r²SCAN on HSE06 geometries run on monoclinic ZrO2 in P21/c, N on O's site next to Nb on Zr's site, charge +1, spin 1/2, on the O site with 3 Zr at a mean 2.09 Å, about C1 symmetry, nucleus: O with 1 Nb at 1.91 Å and 2 Zr at 2.18 to 2.26 Å, 2.66 Å from the atom with the most spin (remark: this charge is never the stable one; in a test radical the isotropic part was over 25% off the all-electron value) finished: a_iso(¹⁷O) = -18.2 MHz, anisotropic part b of the ¹⁷O hyperfine interaction (A∥ = a_iso + 2b) = -11.7 MHz
PBEsol on HSE06 geometries run on alpha-quartz silicon dioxide, complex of a sulfur atom occupying an oxygen lattice site and a zirconium atom occupying a silicon lattice site, charge +1, spin 1/2, about C1 symmetry, nucleus: O with 1 Si at 1.61 Å and 1 Zr at 1.94 Å, 2.82 Å from the atom with the most spin finished: a_iso(¹⁷O) = -14.1 MHz, anisotropic part b of the ¹⁷O hyperfine interaction (A∥ = a_iso + 2b) = -7.50 MHz, oxygen-17 quadrupole coupling constant (QCC) = -2.39 MHz, spin-up minus spin-down electron count in the atom's Voronoi cell = 0.050 electrons
HSE run on zircon-type hafnium orthosilicate, manganese atom occupying a hafnium lattice site, charge -1, spin 2, about C2v symmetry, nucleus: O with 1 Si at 1.60 Å and 1 Hf at 2.01 Å, 2.58 Å from the atom with the most spin, mean of 2 alike finished: a_iso(¹⁷O) = -3.42 MHz, anisotropic part b of the ¹⁷O hyperfine interaction (A∥ = a_iso + 2b) = -1.36 MHz, oxygen-17 quadrupole coupling constant (QCC) = -3.42 MHz, asymmetry of the EFG tensor = 0.00, spin-up minus spin-down electron count in the atom's Voronoi cell = 0.022 electrons, net s-electron spin within the atom's projector augmented-wave sphere = 0.002 electrons
HSE run on alpha-aluminum oxide, osmium atom occupying an aluminum lattice site, charge -2, spin 1/2, about C1 symmetry, nucleus: O with 3 Al at 1.75 to 1.86 Å and 1 Os at 2.28 Å, 2.28 Å from the atom with the most spin (remark: this charge is never the stable one) finished: a_iso(¹⁷O) = -110 MHz, anisotropic part b of the ¹⁷O hyperfine interaction (A∥ = a_iso + 2b) = -12.3 MHz, oxygen-17 quadrupole coupling constant (QCC) = 2.31 MHz, asymmetry of the EFG tensor = 0.62, spin-up minus spin-down electron count in the atom's Voronoi cell = 0.089 electrons, net s-electron spin within the atom's projector augmented-wave sphere = 0.012 electrons
PBEsol on HSE06 geometries run on monoclinic hafnia, complex of a lutetium atom occupying a hafnium lattice site and the copper interstitial, charge +1, spin 1/2, about C1 symmetry, nucleus: O with 1 Cu at 1.91 Å and 3 Hf at 2.13 to 2.19 Å, 1.91 Å from the atom with the most spin finished: a_iso(¹⁷O) = -27.0 MHz, anisotropic part b of the ¹⁷O hyperfine interaction (A∥ = a_iso + 2b) = -19.0 MHz, oxygen-17 quadrupole coupling constant (QCC) = -3.60 MHz, spin-up minus spin-down electron count in the atom's Voronoi cell = 0.113 electrons
HSE run on rutile germania, complex of a fluorine atom occupying an oxygen lattice site and a nitrogen atom occupying an oxygen lattice site, charge +1, spin 1/2, about C2v symmetry, nucleus: O with 3 Ge at 1.88 to 1.92 Å, 2.7 Å from the atom with the most spin, mean of 4 alike finished: a_iso(¹⁷O) = -1.45 MHz, anisotropic part b of the ¹⁷O hyperfine interaction (A∥ = a_iso + 2b) = -2.35 MHz, oxygen-17 quadrupole coupling constant (QCC) = 7.70 MHz, asymmetry of the EFG tensor = 0.07, spin-up minus spin-down electron count in the atom's Voronoi cell = 0.010 electrons, atomic p spin population ρp (PAW sphere) = 0.009 electrons
DD-PBE0 on HSE06 geometries run on ordered Hf0.5Zr0.5O2 in Pc, complex of a carbon atom occupying an oxygen lattice site and a magnesium atom occupying a hafnium lattice site, polar orthorhombic phase, Hf and Zr in alternate (001) planes, charge +1, spin 1/2, on the O site with 2 Hf and 1 Zr at a mean 2.11 Å, about C1 symmetry, nucleus: O with 1 C at 1.38 Å, 1 Mg at 2.12 Å, 1 Zr at 2.31 Å and 1 Hf at 2.67 Å, 1.38 Å from the atom with the most spin (remark: this charge is never the stable one) finished: a_iso(¹⁷O) = -16.1 MHz, anisotropic part b of the ¹⁷O hyperfine interaction (A∥ = a_iso + 2b) = -19.7 MHz, oxygen-17 quadrupole coupling constant (QCC) = -7.38 MHz, spin-up minus spin-down electron count in the atom's Voronoi cell = 0.111 electrons
r²SCAN on HSE06 geometries run on wurtzite zinc(II) oxide in P6_3mc, iridium atom occupying a zinc lattice site, charge +1, spin 1, about Cs symmetry, nucleus: O with 3 Zn at 1.96 to 2.04 Å and 1 Ir at 2.01 Å, 2.01 Å from the atom with the most spin, mean of 2 alike (remark: in a test radical the isotropic part was over 25% off the all-electron value) finished: a_iso(¹⁷O) = -23.9 MHz, anisotropic part b of the ¹⁷O hyperfine interaction (A∥ = a_iso + 2b) = 6.04 MHz